{"formula": "the reactant complex of the gas-phase protolysis WO2Cl2 + HCOOH → WO2(HCOO)Cl + HCl", "case": "singlet", "xc": "ωB97X-D3(BJ)", "entropy at 298 K and 1 bar relative to the separated reactants [J/(mol K)]": -170.2, "total Hirshfeld charge on the first reactant's atoms [e]": -0.12}
{"formula": "product-side complex on the gas-phase ligand-exchange pathway from InF3 + AlCl3 to InClF2 + AlCl2F", "case": "spin singlet", "xc": "ωB97X-D3(BJ)", "entropy at 298 K and 1 bar relative to the separated reactants [J/(mol K)]": -154.4, "In-Cl distance (additional bond between the two reactants) [Å]": 2.45, "In-Cl Mayer bond order (additional bond between the two reactants)": 0.54, "F-Al distance (additional bond between the two reactants) [Å]": 1.76, "F-Al Mayer bond order (additional bond between the two reactants)": 0.74, "total Hirshfeld charge on the first reactant's atoms [e]": -0.09}
{"formula": "product-side complex along the gas-phase abstraction path from MoF6 + SiH3 to MoF5 + SiH3F", "case": "2S+1 = 2", "xc": "ωB97X-D3(BJ)", "entropy at 298 K and 1 bar relative to the separated reactants [J/(mol K)]": -115.6, "total Hirshfeld charge on the first reactant's atoms [e]": -0.28, "net spin population on the first reactant's atoms": 1.00}
{"formula": "the reactant complex of the gas-phase reaction Al(CH3)3 + cyclo[OSiH2OSiH2OSiH2] → Al(OSiH2OSiH2OSiH2CH3)(CH3)2", "case": "singlet; second reactant: a molecular model of a siloxane ring of three Si; surface modeled: silica", "xc": "ωB97X-D3(BJ)", "entropy at 298 K and 1 bar relative to the separated reactants [J/(mol K)]": -168.1, "total Hirshfeld charge on the first reactant's atoms [e]": -0.21}
{"formula": "gas-phase pre-insertion complex of WCl5 and SiCl2 leading to W(SiCl3)Cl4", "case": "2S+1 = 2", "xc": "ωB97X-D3(BJ)", "entropy at 298 K and 1 bar relative to the separated reactants [J/(mol K)]": -163.9, "W-Cl distance (additional bond between the two reactants) [Å]": 2.49, "W-Cl Mayer bond order (additional bond between the two reactants)": 0.56, "total Hirshfeld charge on the first reactant's atoms [e]": 0.03, "net spin population on the first reactant's atoms": 0.95}
{"formula": "product complex of the gas-phase protolysis Mo(CH2CHCH2)Cp(CO)2 + HCl → MoCpCl(CO)2 + CH3CHCH2", "case": "spin singlet", "xc": "ωB97X-D3(BJ)", "entropy at 298 K and 1 bar relative to the separated reactants [J/(mol K)]": -140.1, "total Hirshfeld charge on the first reactant's atoms [e]": 0.29}
{"formula": "reactant complex of the gas-phase reaction Ru(cyclo[CHCHCHCHN])(EtCp) + SiF(OSiH3)3 → Ru(EtCp)F + Si(OSiH3)3(cyclo[NCHCHCHCH])", "case": "singlet; second reactant: a molecular model of a fluoride; surface modeled: silica", "xc": "ωB97X-D3(BJ)", "entropy at 298 K and 1 bar relative to the separated reactants [J/(mol K)]": -229.1, "total Hirshfeld charge on the first reactant's atoms [e]": 0.33}
{"formula": "gas-phase pre-insertion complex of SiCl(CH3)3 and SiH2 leading to CH3Si(CH3)2SiH2Cl", "case": "spin singlet", "xc": "ωB97X-D3(BJ)", "entropy at 298 K and 1 bar relative to the separated reactants [J/(mol K)]": -130.3, "total Hirshfeld charge on the first reactant's atoms [e]": 0.24}